{"formula": "ZnSb2", "sg": "I41/amd", "xc": "Boltzmann equation in r²SCAN", "remark": "without scattering by electrons; metallic, and in good metals electrons carry most of the heat; the lattice part leaves out scattering by electrons, so may be too high", "lattice thermal conductivity anisotropy ratio κ_max/κ_min at 300 K (BTE, r2SCAN)": 1.61, "lowest directional κL at 300 K (r2SCAN, phonon BTE) [W/(m·K)]": 9.62, "average lattice thermal conductivity at 300 K from the Boltzmann transport equation with r2SCAN [W/(m·K)]": 13.56}
{"formula": "GdMgRuB6", "sg": "Pmma", "xc": "Boltzmann equation in r²SCAN", "remark": "without scattering by electrons or spins; metallic, and in good metals electrons carry most of the heat; the lattice part leaves out scattering by electrons, so may be too high", "lattice thermal conductivity anisotropy ratio κ_max/κ_min at 300 K (BTE, r2SCAN)": 1.79, "lowest directional κL at 300 K (r2SCAN, phonon BTE) [W/(m·K)]": 17.78, "r2SCAN direction-averaged lattice thermal conductivity κL at 300 K [W/(m·K)]": 25.0}
{"formula": "luzonite-type In3GaAs4", "sg": "P-43m", "xc": "Boltzmann equation in r²SCAN+rVV10", "lattice thermal conductivity anisotropy ratio κ_max/κ_min at 300 K (BTE, r2SCAN)": 1.00, "lowest directional κL at 300 K (r2SCAN, phonon BTE) [W/(m·K)]": 18.07, "r2SCAN+vdW average phonon linewidth-to-frequency ratio at 300 K [%]": 1.0, "average lattice thermal conductivity at 300 K from the Boltzmann transport equation with r2SCAN [W/(m·K)]": 18.07, "measured": "Ga0.25In0.75As (alloy, F-43m): thermal conductivity 0.08 W/(cm K) (polycrystal, 300 K)"}
{"formula": "LaY3Rh3PtSbTe3", "sg": "P63mc", "xc": "Boltzmann equation in r²SCAN+rVV10", "remark": "without scattering by electrons; metallic, and in good metals electrons carry most of the heat; the lattice part leaves out scattering by electrons, so may be too high", "lattice thermal conductivity anisotropy ratio κ_max/κ_min at 300 K (BTE, r2SCAN)": 1.94, "lowest directional κL at 300 K (r2SCAN, phonon BTE) [W/(m·K)]": 1.34, "average lattice thermal conductivity at 300 K from the Boltzmann transport equation with r2SCAN [W/(m·K)]": 2.18}
{"formula": "GdOBr", "sg": "P4/nmm", "xc": "Boltzmann equation in r²SCAN+rVV10", "remark": "without scattering by spins", "lattice thermal conductivity anisotropy ratio κ_max/κ_min at 300 K (BTE, r2SCAN)": 8.07, "lowest directional κL at 300 K (r2SCAN, phonon BTE) [W/(m·K)]": 1.19, "mean phonon thermal conductivity κph at 300 K calculated using r2SCAN with van der Waals corrections [W/(m·K)]": 6.8}
{"formula": "CoAl5Te3O18", "sg": "C2/m", "case": "temperature: 300", "xc": "Boltzmann equation in r²SCAN", "lattice thermal conductivity anisotropy ratio κ_max/κ_min at 300 K (BTE, r2SCAN)": 1.09, "average relative linewidth ⟨Γ/ω⟩ at 300 K from the r2SCAN phonon Boltzmann equation [%]": 0.57}
{"formula": "VW6O12", "sg": "P1", "xc": "Boltzmann equation in r²SCAN", "remark": "without scattering by spins", "lattice thermal conductivity anisotropy ratio κ_max/κ_min at 300 K (BTE, r2SCAN)": 1.54, "lowest directional κL at 300 K (r2SCAN, phonon BTE) [W/(m·K)]": 7.61, "average lattice thermal conductivity at 300 K from the Boltzmann transport equation with r2SCAN [W/(m·K)]": 9.07, "average lattice thermal conductivity at 300 K for a grain size of 50 nm (r2SCAN) [W/(m·K)]": 3}
{"formula": "Sc2IrO6", "sg": "P42/mnm", "xc": "Boltzmann equation in r²SCAN", "remark": "without scattering by spins", "lattice thermal conductivity anisotropy ratio κ_max/κ_min at 300 K (BTE, r2SCAN)": 1.06, "lowest directional κL at 300 K (r2SCAN, phonon BTE) [W/(m·K)]": 13.27, "r2SCAN direction-averaged lattice thermal conductivity κL at 300 K [W/(m·K)]": 13.6}